compound & symmetry & system & functional & remark & result & measured \\
\hline
Zr6TaIn3C6Bi2 & P-3m1 & face: (0 1 7) & r²SCAN+rVV10 & - & weighted surface energy γ̄ (Wulff shape) 0.55 J/m2; percentage of total facet area from the dominant form in the equilibrium morphology 71 %; flatness of the equilibrium crystal shape 5.36; elongation of the crystal's equilibrium form 1; sphericity of the equilibrium crystal shape 0.57; formation energy of a 5-nanometer particle -0.599 eV per atom & - \\
2H-NiBaO₃ & - & - & r²SCAN+rVV10 & - & weighted surface energy γ̄ (Wulff shape) 1.11 J/m2; percentage of total facet area from the dominant form in the equilibrium morphology 66 %; flatness of the equilibrium crystal shape 1; elongation of the crystal's equilibrium form 2.24; sphericity of the equilibrium crystal shape 0.87; formation energy of a 5-nanometer particle -1.901 eV per atom & - \\
monoclinic beryllium selenide Be₈Se₉ & C2/c & - & r²SCAN+rVV10 & - & weighted surface energy γ̄ (Wulff shape) 0.36 J/m2; percentage of total facet area from the dominant form in the equilibrium morphology 65 %; flatness of the equilibrium crystal shape 3.75; elongation of the crystal's equilibrium form 1; formation energy of a 5-nanometer particle -0.764 eV per atom & - \\
trigonal lithium titanium nitride Li₂Ti₄N₅ & P-3m1 & - & DFT (r2SCAN) & - & weighted surface energy γ̄ (Wulff shape) 0.59 J/m2; percentage of total facet area from the dominant form in the equilibrium morphology 67 %; flatness of the equilibrium crystal shape 4.64; elongation of the crystal's equilibrium form 1; sphericity of the equilibrium crystal shape 0.60; formation energy of a 5-nanometer particle -1.551 eV per atom & - \\
Pd3Sb & Pm-3m & - & DFT (r2SCAN) & - & weighted surface energy γ̄ (Wulff shape) 1.00 J/m2; percentage of total facet area from the dominant form in the equilibrium morphology 54 %; flatness of the equilibrium crystal shape 1; elongation of the crystal's equilibrium form 1; sphericity of the equilibrium crystal shape 0.95; formation energy of a 5-nanometer particle -0.220 eV per atom & - \\
orthorhombic Nb & Pnma & - & DFT (r2SCAN) & - & weighted surface energy γ̄ (Wulff shape) 2.32 J/m2; percentage of total facet area from the dominant form in the equilibrium morphology 25 %; flatness of the equilibrium crystal shape 1.02; elongation of the crystal's equilibrium form 1.01; sphericity of the equilibrium crystal shape 0.96; formation energy of a 5-nanometer particle 0.358 eV per atom & Nb (Im-3m): mean surface energy = 2.1 J/m² (high temperature, printed temperature unit doubtful) \\
trigonal titanium vanadium nitride TiV₂N₃ & P-3m1 & - & DFT (r2SCAN) & - & weighted surface energy γ̄ (Wulff shape) 1.39 J/m2; percentage of total facet area from the dominant form in the equilibrium morphology 100 %; flatness of the equilibrium crystal shape 1; elongation of the crystal's equilibrium form 1; sphericity of the equilibrium crystal shape 0.81; formation energy of a 5-nanometer particle -1.367 eV per atom & - \\
grossular (Al₂Ca₃Si₃O₁₂) & - & - & DFT (r2SCAN) & with most of the surface rearranged & weighted surface energy γ̄ (Wulff shape) 1.68 J/m2; flatness of the equilibrium crystal shape 1; elongation of the crystal's equilibrium form 1; formation energy of a 5-nanometer particle -3.170 eV per atom & - \\
MgCu4Sn & F-43m & face: (1 0 0) & DFT (r2SCAN) & - & weighted surface energy γ̄ (Wulff shape) 1.40 J/m2; flatness of the equilibrium crystal shape 1; elongation of the crystal's equilibrium form 1; sphericity of the equilibrium crystal shape 0.99; formation energy of a 5-nanometer particle 0.033 eV per atom; area fraction of {100} facets in the Wulff shape 12 % & - \\
cubic CuCsTeS₃ & P2₁3 & - & r²SCAN+rVV10 & - & weighted surface energy γ̄ (Wulff shape) 0.27 J/m2; percentage of total facet area from the dominant form in the equilibrium morphology 96 %; flatness of the equilibrium crystal shape 1; elongation of the crystal's equilibrium form 1; sphericity of the equilibrium crystal shape 0.91; formation energy of a 5-nanometer particle -0.444 eV per atom & - \\
Al & Immm & - & DFT (r2SCAN) & - & weighted surface energy γ̄ (Wulff shape) 0.82 J/m2; percentage of total facet area from the dominant form in the equilibrium morphology 48 %; flatness of the equilibrium crystal shape 1.02; elongation of the crystal's equilibrium form 1.25; sphericity of the equilibrium crystal shape 0.91; formation energy of a 5-nanometer particle 0.167 eV per atom & Al (Fm-3m): mean surface energy = 0.98 J/m² (crystal-vapor) \\
monoclinic iron oxide Fe₂O₃ & C2/c & - & r²SCAN+U & with most of the surface rearranged & weighted surface energy γ̄ (Wulff shape) 1.10 J/m2; percentage of total facet area from the dominant form in the equilibrium morphology 44 %; elongation of the crystal's equilibrium form 1.02 & Fe2O3 (R-3c): mean surface energy = 1.357 J/m² \\
HfNbC2 & R-3m & - & DFT (r2SCAN) & - & weighted surface energy γ̄ (Wulff shape) 1.68 J/m2; percentage of total facet area from the dominant form in the equilibrium morphology 100 %; flatness of the equilibrium crystal shape 1; elongation of the crystal's equilibrium form 1; sphericity of the equilibrium crystal shape 0.81; formation energy of a 5-nanometer particle -0.704 eV per atom & - \\
monoclinic ZnHf₄C₃Te & P2₁/m & - & DFT (r2SCAN) & - & weighted surface energy γ̄ (Wulff shape) 0.95 J/m2; percentage of total facet area from the dominant form in the equilibrium morphology 62 %; flatness of the equilibrium crystal shape 3.18; elongation of the crystal's equilibrium form 1.04; formation energy of a 5-nanometer particle -0.728 eV per atom & - \\
perovskite BiSrO₃ & - & - & DFT (r2SCAN) & - & weighted surface energy γ̄ (Wulff shape) 0.71 J/m2; percentage of total facet area from the dominant form in the equilibrium morphology 31 %; flatness of the equilibrium crystal shape 1.02; elongation of the crystal's equilibrium form 1.03; formation energy of a 5-nanometer particle -1.905 eV per atom & - \\
trigonal scandium zirconium mercury boride Sc₃Zr₆Hg₄B₁₆ & P-3m1 & - & DFT (r2SCAN) & - & weighted surface energy γ̄ (Wulff shape) 0.81 J/m2; percentage of total facet area from the dominant form in the equilibrium morphology 77 %; flatness of the equilibrium crystal shape 7.03; elongation of the crystal's equilibrium form 1 & - \\
Ca4Fe6Ni5 & P-62m & - & DFT (r2SCAN) & - & weighted surface energy γ̄ (Wulff shape) 1.23 J/m2; percentage of total facet area from the dominant form in the equilibrium morphology 37 %; flatness of the equilibrium crystal shape 1; elongation of the crystal's equilibrium form 1.32; sphericity of the equilibrium crystal shape 0.95; formation energy of a 5-nanometer particle 0.256 eV per atom & - \\
PbS & Cmcm & - & r²SCAN+rVV10 & - & weighted surface energy γ̄ (Wulff shape) 0.36 J/m2; percentage of total facet area from the dominant form in the equilibrium morphology 39 %; flatness of the equilibrium crystal shape 1.58; elongation of the crystal's equilibrium form 1.02; sphericity of the equilibrium crystal shape 0.88; formation energy of a 5-nanometer particle -0.573 eV per atom & - \\
cubic CuTa₃Ge₂C & Fd-3m & - & DFT (r2SCAN) & - & weighted surface energy γ̄ (Wulff shape) 1.42 J/m2; percentage of total facet area from the dominant form in the equilibrium morphology 79 %; flatness of the equilibrium crystal shape 1; elongation of the crystal's equilibrium form 1; sphericity of the equilibrium crystal shape 0.90; formation energy of a 5-nanometer particle -0.135 eV per atom & - \\
cubic Sr₄NaB₃N₆ & Im-3m & - & DFT (PBEsol) & - & weighted surface energy γ̄ (Wulff shape) 0.99 J/m2; flatness of the equilibrium crystal shape 1; elongation of the crystal's equilibrium form 1; sphericity of the equilibrium crystal shape 0.96; formation energy of a 5-nanometer particle -0.994 eV per atom & - \\
cubic Ta₃HfCs₂O₉F₃ & P2₁3 & - & DFT (r2SCAN) & with most of the surface rearranged & weighted surface energy γ̄ (Wulff shape) 0.70 J/m2; percentage of total facet area from the dominant form in the equilibrium morphology 96 %; flatness of the equilibrium crystal shape 1; elongation of the crystal's equilibrium form 1; sphericity of the equilibrium crystal shape 0.92; formation energy of a 5-nanometer particle -3.194 eV per atom & - \\
trigonal Cu₁₀Ni₅BN & P3m1 & - & DFT (r2SCAN) & - & weighted surface energy γ̄ (Wulff shape) 0.56 J/m2; percentage of total facet area from the dominant form in the equilibrium morphology 80 %; flatness of the equilibrium crystal shape 7.6; elongation of the crystal's equilibrium form 1; sphericity of the equilibrium crystal shape 0.50; formation energy of a 5-nanometer particle 0.014 eV per atom & - \\
tetragonal Sr₃SiO₅ & P4/ncc & - & r²SCAN+rVV10 & - & weighted surface energy γ̄ (Wulff shape) 1.27 J/m2; percentage of total facet area from the dominant form in the equilibrium morphology 46 %; flatness of the equilibrium crystal shape 1; elongation of the crystal's equilibrium form 1.21; sphericity of the equilibrium crystal shape 0.94; formation energy of a 5-nanometer particle -3.142 eV per atom & - \\
hexagonal Mo₆Cs₂Te₃Se₃ & P-6 & - & r²SCAN+rVV10 & - & weighted surface energy γ̄ (Wulff shape) 0.36 J/m2; percentage of total facet area from the dominant form in the equilibrium morphology 80 %; flatness of the equilibrium crystal shape 1; elongation of the crystal's equilibrium form 3.5; sphericity of the equilibrium crystal shape 0.78; formation energy of a 5-nanometer particle -0.628 eV per atom & - \\
monoclinic Ta₂La₂O₇Br₂ & C2/m & - & DFT (r2SCAN) & - & weighted surface energy γ̄ (Wulff shape) 0.37 J/m2; percentage of total facet area from the dominant form in the equilibrium morphology 41 %; flatness of the equilibrium crystal shape 1.08; elongation of the crystal's equilibrium form 1.93; formation energy of a 5-nanometer particle -3.076 eV per atom & - \\
tetragonal intermetallic VW₃Hg & P4/nmm & - & DFT (r2SCAN) & - & weighted surface energy γ̄ (Wulff shape) 1.34 J/m2; percentage of total facet area from the dominant form in the equilibrium morphology 65 %; flatness of the equilibrium crystal shape 3.67; elongation of the crystal's equilibrium form 1; sphericity of the equilibrium crystal shape 0.69; formation energy of a 5-nanometer particle 0.321 eV per atom & - \\
CsLaTe2 & R-3m & - & r²SCAN+rVV10 & - & weighted surface energy γ̄ (Wulff shape) 0.37 J/m2; flatness of the equilibrium crystal shape 1.03; elongation of the crystal's equilibrium form 1; sphericity of the equilibrium crystal shape 0.85; formation energy of a 5-nanometer particle -1.621 eV per atom & - \\
trigonal CsHf₁₂B₁₆Bi₇ & P3m1 & - & r²SCAN+rVV10 & - & weighted surface energy γ̄ (Wulff shape) 0.56 J/m2; percentage of total facet area from the dominant form in the equilibrium morphology 75 %; flatness of the equilibrium crystal shape 6.47; elongation of the crystal's equilibrium form 1; sphericity of the equilibrium crystal shape 0.56; formation energy of a 5-nanometer particle -0.648 eV per atom & - \\
monoclinic TaLi₂RbSi₄O₁₂ & C2 & - & DFT (r2SCAN) & - & weighted surface energy γ̄ (Wulff shape) 0.58 J/m2; percentage of total facet area from the dominant form in the equilibrium morphology 66 % & - \\
cubic TaMnSrKO₆ & F-43m & - & r²SCAN+rVV10 & with most of the surface rearranged & weighted surface energy γ̄ (Wulff shape) 1.53 J/m2; flatness of the equilibrium crystal shape 1; elongation of the crystal's equilibrium form 1; sphericity of the equilibrium crystal shape 0.98; formation energy of a 5-nanometer particle -2.677 eV per atom & - \\
La3SnN & Pm-3m & - & r²SCAN+rVV10 & - & weighted surface energy γ̄ (Wulff shape) 1.05 J/m2; percentage of total facet area from the dominant form in the equilibrium morphology 39 %; flatness of the equilibrium crystal shape 1; elongation of the crystal's equilibrium form 1; sphericity of the equilibrium crystal shape 0.96; formation energy of a 5-nanometer particle -0.969 eV per atom & - \\
hexagonal Sc₅B₈Bi₂ & P-6m2 & - & r²SCAN+rVV10 & - & weighted surface energy γ̄ (Wulff shape) 0.50 J/m2; percentage of total facet area from the dominant form in the equilibrium morphology 83 %; flatness of the equilibrium crystal shape 9.38; elongation of the crystal's equilibrium form 1 & - \\